At the EV93 level, Ag3MnSe4 [I-42m, No. 121] (spins alternating (001) planes) shows a net moment of 0.00 μB per atom.
At the r2SCAN level, RaMoF6 [R-3m] (+2% biaxial strain in the (11-20) plane, other dimensions held) shows a net moment of 0.25 μB per atom.
At the PBEsol level, Mn5Pd [P-3m1] (on the lattice of Co5Pd) (remark: doubtful) shows a net moment of 0.16 μB per atom.
At the r2SCAN level, Co5IrTi6 [Immm, No. 71] (-2% uniaxial strain along [010]) shows a net moment of 0.45 μB per atom.
At the HLE17 level, Al4CoNiO8 [F-43m, No. 216] (remark: not the ground state) shows a net moment of 0.36 μB per atom.
According to HSE06, CrMnO6Ti [P312, No. 149] (+3.6% shear strain between [0001] and [1-100]) (remark: not the ground state) has a net moment of 0.56 μB per atom.
At the PBEsol+SOC level, Rh2RuSn3U3 [P-6, No. 174] (+0.5% biaxial strain in the (0001) plane) shows a net moment of 0.53 μB per atom.
At the MVS level, strontium yttrium ruthenate [P4/mmm, No. 123] (remark: doubtful) shows a net moment of 0.30 μB per atom.